First-principles data

crystal, case, functional, remark, result
a 3-atom Sb cluster on bare β-Si3N4(0001), lowest flat-lying form, r2SCAN+rVV10, "the surface is metastable, as it has a lower form", shortest Sb-Sb distance in the cluster 2.92 angstrom; distance to the nearest surface N atom 2.10 angstrom; Σq_Bader over the cluster atoms 1.69 e; net Hirshfeld spin moment of the cluster 0.0 μ_B; adhesion energy relative to the free cluster frozen in its supported geometry (positive = bound) 6.87 eV
Sb3 cluster adsorbed on clean TiC(100), energetically best mounded or standing shape, r2SCAN+rVV10, -, shortest Sb-Sb distance in the cluster 2.72 angstrom; distance to the nearest surface C atom 2.17 angstrom; Σq_Bader over the cluster atoms 0.20 e; net Hirshfeld spin moment of the cluster 0.0 μ_B; adhesion energy relative to the free cluster frozen in its supported geometry (positive = bound) 4.38 eV
Sb5 cluster adsorbed on clean ZrN(100), most stable horizontal arrangement, r2SCAN+rVV10, the flat form isn't level, shortest Sb-Sb distance in the cluster 2.83 angstrom; distance to the nearest surface N atom 2.18 angstrom; Σq_Bader over the cluster atoms -1.98 e; net Hirshfeld spin moment of the cluster 0.0 μ_B; adhesion energy relative to the free cluster frozen in its supported geometry (positive = bound) 9.44 eV
"Sb_4 cluster on α-cristobalite SiO2(101) (2.4 OSiMe3/nm², 2.4 OH/nm²)", most stable horizontal arrangement, r2SCAN+rVV10, the flat form isn't level, shortest Sb-Sb distance in the cluster 2.77 angstrom; distance to the nearest surface H atom 3.20 angstrom; Σq_Bader over the cluster atoms 0.07 e; net Hirshfeld spin moment of the cluster 0.0 μ_B; adhesion energy relative to the free cluster frozen in its supported geometry (positive = bound) 0.42 eV